We ran PBE+U on cubic sodium chromium oxide (Na₂CrO₄) (Fd3̄m, no. 227) and found that its density is 2.96 g/cm^3. In the lab, Na2CrO4 (Cmcm) shows a density of 2.723 g/cm³ (given as specific gravity).
We ran DFT-PBE on hexagonal lithium magnesium zirconium boride (Li₃Mg₂Zr₂B₂) (P6̄m2, no. 187) and found that its density is 2.74 g/cm^3, its E_hull (compound itself excluded from the hull) is 34 meV/atom, its cohesion energy is 3.97 eV per atom and its DOS at E_F is 0.40 per eV per atom.
We ran r²SCAN+rVV10 on monoclinic rubidium zirconium tin sulfide (Rb₂ZrSnS₄) (C2/c, no. 15) and found that its density is 4.02 g/cm^3, its E_hull (compound itself excluded from the hull) is 2 meV/atom and its cohesion energy is 4.36 eV per atom.
When hexagonal intermetallic LuAuSn (P6₃mc, no. 186) is calculated with DFT-r2SCAN, the density is 11.54 g/cm^3, the E_hull (compound itself excluded from the hull) is 56 meV/atom, the cohesion energy is 4.50 eV per atom and the DOS at E_F is 0.08 per eV per atom.
When NaAsTeSe (Cc) is calculated with DFT-r2SCAN, the density is 4.31 g/cm^3, the E_hull (compound itself excluded from the hull) is -5 meV/atom and the cohesion energy is 2.75 eV per atom.
When SnO (P213) is calculated with optB86b-vdW, the density is 6.22 g/cm^3 and the E_hull (compound itself excluded from the hull) is 92 meV/atom. When SnO (tetragonal, P4/nmm) is measured, the density is 6.45 g/cm³ (298 K).
When hexagonal lanthanum platinum arsenide (LaPtAs) (P6₃/mmc, no. 194) is calculated with DFT-r2SCAN, the density is 10.03 g/cm^3, the E_hull (compound itself excluded from the hull) is -60 meV/atom, the cohesion energy is 5.63 eV per atom and the DOS at E_F is 0.20 per eV per atom.
We ran DFT-PBE on cubic intermetallic Li₄Au₃ (I4̄3d, no. 220) and found that its density is 8.79 g/cm^3, its cohesion energy is 2.66 eV per atom and its DOS at E_F is 0.27 per eV per atom.
When tetragonal titanium vanadium germanide (TiVGe) (I4/mmm, no. 139) is calculated with DFT-r2SCAN, the density is 6.34 g/cm^3 and the cohesion energy is 5.04 eV per atom.
We ran r²SCAN+U on monoclinic β-FeLiO₂ and found that its density is 4.43 g/cm^3. In experiments on FeLiO2 (cubic, Fm-3m), the density is 4.368 g/cm³ (single crystal).
When orthorhombic InLa₂Se₄Cl (Pbam, no. 55) is calculated with r²SCAN+rVV10, the density is 6.21 g/cm^3, the E_hull (compound itself excluded from the hull) is 1 meV/atom and the cohesion energy is 4.84 eV per atom.
When CoHfF6 (P-1) is calculated with r²SCAN+U, the density is 4.85 g/cm^3 and the E_hull (compound itself excluded from the hull) is 16 meV/atom.